Crystal	Space group	Case	Functional	Remark	Result
rhombohedral YGaCO	R-3m, No. 166	fixed YAlCO cell	r²SCAN	-	elastic constant C33 279.4 GPa; elastic constant C44 97.65 GPa; Poisson's ratio (Hill average) 0.249; longitudinal speed of sound in a polycrystal 7.371 km/s; transverse speed of sound in a polycrystal 4.261 km/s; elastic Debye temperature 593.6 K
hexagonal MnCo7	P-6m2, No. 187	-	PBEsol	doubtful	volume 10.3 Å³/atom
monoclinic CuGeSiP3	Cm, No. 8	Cm configuration, 57% heteroatomic pairs	SOGGA11	doubtful: it includes the strain energy of another functional's geometry	energy relative to the Cm order with 71% unlike pairs 47.04 meV/atom
TaAl2C2	P63/mmc	-	LDA	doubtful: it includes the strain energy of another functional's geometry	formation energy -0.22 eV/atom